compound  space group  case  measured  functional  remark  result
AgBa6N3  P-1  -  -  r2SCAN+rVV10  -  magnetic moment 0.00 μ_B/atom
RhRbF6  R-3  -  -  r2SCAN shifted to the HSE06 gap  -  α at 589 nm (direct transitions only) 12 per μm
IrCoSrB2  I-4m2  -  -  r²SCAN  -  electric field gradient (EFG) Vzz at cobalt nuclei -0.01 ×10²¹ V/m²; electric field gradient (EFG) Vzz at iridium nuclei 34.6 ×10²¹ V/m²
Fe3As2O16  P-1  -  -  r2SCAN+U  -  elastic stiffness constant C24 2.5 GPa; elastic stiffness constant C25 12.0 GPa; elastic stiffness constant C26 6.3 GPa; elastic stiffness constant C34 7.2 GPa; elastic stiffness constant C35 22.7 GPa; elastic stiffness constant C36 0.3 GPa
InBiS2  R-3m  hole-type charge carriers  -  HSE06 + SOC  -  Seebeck coefficient at 300 K and a carrier concentration of 1e+19 cm⁻³ -1 μV/K
Sn2Ag4Y3Si2  Immm  -  -  r²SCAN  -  universal elastic anisotropy (AU) 1.2
PtCoSc2  P4/mmm  -  -  r2SCAN + SOC  -  local orbital moment on Sc for spin quantisation along the a axis -0.009 μ_B
Ba3BO3As  P63/mmc  antisite As on the O sublattice, growth conditions most conducive to defect formation  -  r2SCAN with HSE06 band edges  -  E_f(q = +2, EF = E_VBM) 1.32 eV
Cd2K3SbO6  C2/m  antisite K on the Cd sublattice, growth conditions most conducive to defect formation  -  r2SCAN with HSE06 band edges  further charges may be stable  E_f(q = 0, EF = E_VBM) 1.49 eV
Cu2CeLaO2Te2  Pm  -  -  r²SCAN  -  ⟨V_Bader⟩(La) 19.9 Å^3; ⟨V_Bader⟩(Ce) 19.4 Å^3; ⟨V_Bader⟩(Cu) 14.7 Å^3; ⟨V_Bader⟩(O) 13.5 Å^3; ⟨V_Bader⟩(Te) 33.2 Å^3
CaS2C2N2  C2/c  Eu at the Ca position, in equilibrium with the competing phases the host would decompose into  -  r2SCAN with HSE06 band edges  -  E_f(q = +1, EF = E_VBM) -0.99 eV; E_f(q = 0, EF = E_VBM) 0.07 eV
MnSnSb  Fmmm  -  -  r2SCAN + SOC  -  magnetocrystalline anisotropy energy per unit volume 1.97 MJ/m³; magnetocrystalline anisotropy (MCA) 0.80 meV per magnetic atom
Nd2Cu(SO4)2(TeO3)2  P-1  at 300 K  -  r²SCAN  -  a-axis lattice thermal conductivity of a single 100 nm grain 2.4 W/m·K; lattice thermal conductivity along the b axis within a single 100 nm grain 1.5 W/m·K; lattice contribution to the thermal conductivity along c within one grain of size 100 nm 1.5 W/m·K
CsAuCl2  R-3m  197Au Mössbauer spectrum  -  r2SCAN+rVV10  -  QS(Au) -4.37 mm/s; electric field gradient (EFG) Vzz at gold nuclei -41.2 ×10²¹ V/m²; Au-site field-gradient asymmetry parameter 0.00
In4Cu  I4/mmm  -  -  r²SCAN  -  ΔE_hull 30 meV per atom
Au3Nd3Sb4  I-43d  300 K  -  r2SCAN+rVV10  -  50% thermal conductivity accumulation frequency 28 cm⁻¹; 90% thermal conductivity accumulation frequency 67 cm⁻¹
InTe2Se  P21/m  holes  -  r2SCAN + SOC  The undoped crystal's own electrons and holes change the coefficient by 10 μV/K or more up to 10²¹ per cm³ at 300 K, up to 10²¹ at 600 K and up to 10²¹ at 900 K, and the second set's often at heavier doping and lower temperature too. Those values, of which some even have their sign reversed, hang on the overlap, and on giving electrons and holes the same relaxation time. r2SCAN can close a real gap  Seebeck coefficient at 900 K and a carrier concentration of 1e+18 cm⁻³ -1 μV/K; Seebeck coefficient at 900 K and a carrier concentration of 1e+19 cm⁻³ -1 μV/K
PtPdNiMn  Pmmm  -  -  r2SCAN + SOC  -  Mn orbital magnetic moment (spin quantization axis along b) 0.011 μ_B; Ni orbital magnetic moment (spin quantization axis along b) 0.016 μ_B; Pd orbital magnetic moment (spin quantization axis along b) 0.017 μ_B; Pt orbital magnetic moment (spin quantization axis along b) 0.075 μ_B; local orbital moment on Mn for spin quantisation along the a axis 0.016 μ_B
Mo4InS8  F-43m  -  -  r²SCAN  -  absolute value of the nuclear quadrupole coupling constant of molybdenum 1.43 MHz; max. NQR freq. (Mo) 0.430 MHz
Pt4Th3  R-3  -  -  r²SCAN  -  Th-site field-gradient asymmetry parameter 0.75
In2Au2Pd  R-3m  -  -  r²SCAN  -  absolute value of the nuclear quadrupole coupling constant of gold 34.4 MHz; max. NQR freq. (Au) 17.2 MHz
FeVMoO7  P-1  at 300 K  -  r2SCAN+U  -  κ_lat 2.0 W/m·K; isotope-pure lattice thermal conductivity (LTC) 2.0 W/m·K; phonon thermal conductivity κph in grains of size 100 nm 1.8 W/m·K; lattice thermal diffusivity 0.92 mm²/s; anharmonic phonon linewidth as a percentage of phonon frequency (weighted by heat capacity) 3.3
Fe2Ca2O5  Fmmm  -  Fe2Ca2O5 (Pnma): Curie-Weiss temperature = -615 K; Fe2Ca2O5 (brownmillerite, Pnma): Néel temperature = 725 K (powder)  r²SCAN  -  TN 600 K; TMF 895 K; Weiss constant θ -790 K; magnon bandwidth W 121 meV; maximum spin wave speed c_max 32 km s⁻¹; magnon velocity (minimum) 23 km s⁻¹
Sr3In4Pb  Cmcm  electrons  -  HSE06 + SOC  -  Seebeck coefficient at 900 K and a carrier concentration of 1e+18 cm⁻³ 3 μV/K; Seebeck coefficient at 900 K and a carrier concentration of 1e+19 cm⁻³ 2 μV/K; Seebeck coefficient at 900 K and a carrier concentration of 1e+20 cm⁻³ 0 μV/K